{"formula": "a-InGaZnO₄ at a low density of 5.53 g/cm³", "case": "Zn atom (bonded to 4 O; 3.29 Å from the defect) at an O vacancy holding two H (charge +2; as one H on metal and a hydroxyl; the missing O was bonded to 1 Ga and 2 Zn; nearest metals Ga at 2.1 Å, Zn at 2.2 Å, Zn at 2.5 Å, Zn at 3.3 Å and Ga at 3.9 Å)", "xc": "LAK on r2SCAN geometries", "remark": "such values missed their lab check; a learned potential made the glass", "zinc-67 quadrupolar coupling C_Q [MHz]": 29.8}